Computed values

interstitial Li in a-Si:H with 10 at.% H (q = +1, mean over supercells) was studied in r2SCAN meta-GGA (remark: a learned potential made the glass), where its total magnetisation at the starting point of the migration path equals 0 μB, its Li nearest-neighbor distance before migration equals 1.96 Å and its distortion energy of the amorphous matrix in the initial state of migration equals -0.28 eV.
Within ωB97M-V//ωB97X-D3(BJ), the gas-phase formation of WCl4I and HCl from WCl5 and HI by protonolysis (remark: this method missed its lab check on activation energies; strong spin-orbit coupling is left out) is found to have an enthalpy of activation at 298 K (doublet pathway, from separated reactants) of 20.8 kJ/mol.
gas-phase MoO2S fragmenting into MoO2 and atomic sulfur was studied in CCSD(T)//ωB97X-D3(BJ) (remark: not checked against measurements; some of this molecule's thresholds have a large triples correction), where its BDE at 0 K equals 4.27 eV.
Off-center substitutional B at the Ir site in cubic iridium (space group Fm-3m) was studied in r2SCAN + defect scattering theory, where its Δρ_0/c in the dilute limit equals 4.54 μΩ cm per at.%.
One H2O molecule in Zr2Al2O7 glass (lowest-energy solute site in one amorphous cell, centred 1.09 Å from the nearest atom of the solute-free host, minimum solute–host separation r(H–O) = 1.35 Å) was studied in r2SCAN on r2SCAN+rVV10 geometries (remark: not checked against measurements; a learned potential made the glass; bonds of the glass change; for the intact gas, which may also react with the glass), where its solution energy (relative to the free gas, negative if bound) equals 0.17 eV.
a single Mo adatom on one layer of pseudomorphic Ag on W(110) was studied in transition-state theory on PBEsol with r2SCAN+rVV10's prefactor (remark: not checked against measurements; the clean slab's structure differs between functionals; the added element's arrangement is assumed), where its single-path hopping rate in the most favourable direction at 25 °C equals 5.2e+07 s⁻¹, its single-path hopping rate in the most favourable direction at 100 °C equals 4.1e+08 s⁻¹, its single-path hopping rate in the most favourable direction at 250 °C equals 4.4e+09 s⁻¹ and its single-path hopping rate in the most favourable direction at 400 °C equals 1.6e+10 s⁻¹.
Within PBE0-D3(BJ)//ωB97X-D3(BJ), the reactant complex (RC) for the insertion reaction NbF5 + SiF2 → Nb(SiF3)F4 in the gas phase (singlet state) (remark: not checked against measurements) is found to have a ΔH_298 with respect to the isolated reactants of -43.5 kJ/mol.
Within r2SCAN meta-GGA, nickel at an interstitial site (Ni_i) in orthorhombic molybdenum hemicarbide (space group Pbcn) (remark: not checked against measurements) is found to have a dissolution energy of Ni, referenced to bulk Ni of 3.13 eV.
An O atom (neighbours Zn at 1.94 Å (which has 4 O), Zn at 2.07 Å (5 O), Zn at 2.15 Å (5 O), In at 2.19 Å (5 O); 2.54 Å from the defect) at interstitial H (charge 0; as H on metal; nearest metals Zn at 1.8 Å, Zn at 1.8 Å, Zn at 1.8 Å, In at 2.9 Å and Zn at 3.3 Å) in amorphous 5:1:6 indium-gallium-zinc oxide was studied in LAK on r2SCAN geometries (remark: a learned potential made the glass; the structure isn't a minimum in HSE06; this form is never the stable one in HSE06), where its A_iso(¹⁷O) equals -35.5 MHz, its ¹⁷O hyperfine principal value (smallest in magnitude) equals -14.8 MHz, its principal ¹⁷O HFCC (middle in magnitude) equals -15.1 MHz and its ¹⁷O hyperfine principal value (largest in magnitude) equals -76.7 MHz.
Within PBEsol ΔSCF on r2SCAN+rVV10 geometries, a Zr atom (bonded to 4 Cl, and to 2 Si and 2 Ti of the surface) of intact adsorbed ZrCl4 on bare, unpassivated (001) surface of the C54 polymorph of TiSi2 (adsorbate coverage of 0.64 per nm²) (remark: not checked against measurements; the thin slab distorts; the surface is metastable, as it has a lower form; partly dissociated, with a bond stretched by over 18%; less sure for a transition metal in a compound) is found to have a XPS chemical shift of Zr 3d5/2 vs. Zr bonded to 4 Cl in ZrCl4(g) (adsorbate-free surface work function added) of -5.49 eV.
polar orthorhombic (Pca21) ZrO2 ((111) film at +2% biaxial strain, lowest unconstrained path found for polarization reversal in 32 formula units) was studied in DFT-LDA (remark: not checked against measurements), where its barrier height for polarization switching equals 24.6 meV per formula unit.
Within HSE06-D3(BJ)//r2SCAN+rVV10 with a ωB97M-V cluster correction, the etch step (*CH2)(*O)2SiF + HF(g) + HF(g) → (*CH2)(*O)SiF2 + *OH + HF(g) (HF breaking the Si-O back bond, with a second HF as the proton's relay; CH2 in place of one of the site's O neighbours) on single-silanol-terminated (101) surface of α-cristobalite SiO2 with a hydroxyl density of 4.9 nm⁻² (1.63 nm² surface cell) (remark: not checked against measurements; a better way to the gas may need less) is found to have a desorption energy of the gas-phase product of 0.50 eV.
Within DLPNO-CCSD(T)/CBS//B3LYP-D4 plus ωB97M-V/SMD solvation, HF-mediated Si–N bond breaking with H3O⁺ participation in the Si(NH2)3-N(SiH3)2 cluster model of SiN_x in aqueous media (with 3 extra waters treated explicitly, 1 mol L⁻¹ preassembled etchant, via an associative path other than the lowest path identified) (remark: this method missed its lab check; ωB97M-V's Si-N barriers are far below those from measured etch rates) is found to have a free energy of activation ΔG_act (25 °C, max. rise from reactants or any prior minimum) of 94.5 kJ/mol.
Within r2SCAN+rVV10, the reaction Sb (adatom) + P (top layer) → Sb (top layer) + P (adatom) (incorporation of an adatom) on bare (110) face of InP (1.47 nm² supercell) (remark: includes a rearrangement of the surface) is found to have a change in the cell's outward dipole (with Sb in the top layer, and the P atom that it displaced as an adatom nearby, from the slab with Sb as an adatom) of -0.08 e Å.
Al/Ru-terminated RuAl(110) with one outermost Al atom replaced by B was studied in rev-vdW-DF2, where its B z-coordinate relative to the top atoms of the clean slab (positive towards vacuum) equals -0.56 Å, its off-center displacement of B equals 0.73 Å, its B–Ru nearest-neighbour distance equals 2.14 Å, its B–Al nearest-neighbour distance equals 2.36 Å, its net charge on boron (Bader partitioning) equals -0.17 e and its maximum host-atom displacement equals 0.22 Å.
the elementary step N2H4* → 2 NH2* over Rh(111) in the presence of 1.9 coadsorbed acac ligands per nm² (1.57 nm² cell, acac: acetylacetonate) was studied in r2SCAN+rVV10//rev-vdW-DF2 (remark: the same calculation in rev-vdW-DF2 missed its lab check on clean surfaces' barriers; the slab's lower magnetic state isn't used), where its E_a from the adsorbed reactant equals 0.85 eV and its activation energy of the reverse reaction from the separately adsorbed products equals 1.79 eV.